Simulation summary

Calculations on O interstitial near the Si(110) interface with SiO2 (3.2 Å into the amorphous SiO2 from interface 1, bonded to 2 Si at charge 0, bonded to 1 H + 1 Si at charge -2) with DFT-HSE06 (remark: one site in one model; one charge is only metastable; its rebonding leaves an atom further out short of a bond; the defect moves or rebonds away from this site; not converged with the cell's size; this method missed its lab check) yield a transition level above valence band of Si (0/-2) of 1.53 eV, a transition level below conduction band of Si (0/-2) of -0.40 eV, a transition level above valence band of amorphous SiO2 (0/-2) of 5.07 eV, a transition level below conduction band of amorphous SiO2 (0/-2) of 2.41 eV, a transition level above valence band of Si (-1/-2) of 1.25 eV and a transition level below conduction band of Si (-1/-2) of -0.12 eV. With LAK on r2SCAN geometries, we obtain for an O atom (neighbours Zn at 1.93 Å (which has 4 O), Zn at 1.95 Å (4 O), Zn at 2.17 Å (4 O), In at 2.20 Å (5 O); 2.61 Å from the defect) at an O vacancy (charge +2; the missing O was bonded to 1 In and 3 Zn; nearest metals In at 1.9 Å, Zn at 2.2 Å, Zn at 2.6 Å, Zn at 3.0 Å and Zn at 3.3 Å) in amorphous In-Zn oxide (In:Zn = 1:1) (remark: such values missed their lab check; a learned potential made the glass; includes a lasting rearrangement of the glass) a quadrupole coupling C_Q of ¹⁷O of -3.36 MHz and a field-gradient asymmetry η of 0.42. Calculations on the band of the Mo-Cl stretch of Cl bonded to Mo (one mode per cell) at the reacting site after the step O-H* + O-MoCl4* → (O)2MoCl3* + HCl (earlier: MoCl5 binds at O-H and loses Cl as HCl) on amorphous SiO2 with 4.1 OH per nm² (1.5 nm² cell) with rev-vdW-DF2 (remark: not checked against measurements; one small patch, and a learned potential made the glass; another conformer than in r2SCAN+rVV10; the product may have lower forms; less sure, as it couples to atoms that were held) yield an infrared intensity (per cell, field normal to the surface) of 41 km/mol. Calculations on AbC AcB-stacked antiparallel bilayer CdCl2 (sites lettered from the bottom, anions in capitals) with HSE06 on r2SCAN+rVV10 geometries (remark: not checked against measurements) yield a theoretical band gap of 5.22 eV.